DFT results

monoclinic FeCH3PO3·H2O (space group P21)
functional: r²SCAN+rVV10
upper bound on the polarization switching barrier: 79.5 meV/atom
polar well depth ΔE per atom (upper bound): 51.0 meV/atom
nonpolar reference energy per atom above the polar state: 51.0 meV/atom

CaB4O7 (space group Pmn21)
functional: DFT-r2SCAN
upper bound on the polarization switching barrier: 196 meV/atom
polar well depth ΔE per atom (upper bound): 114 meV/atom
upper limit on the intrinsic ferroelectric switching field E_sw: 92.7 MV/cm
nonpolar reference energy per atom above the polar state: 114 meV/atom

orthorhombic FNSi (space group Pmn21)
functional: r²SCAN+rVV10
upper bound on the polarization switching barrier: 283 meV/atom
polar well depth ΔE per atom (upper bound): 253 meV/atom
upper limit on the intrinsic ferroelectric switching field E_sw: 115 MV/cm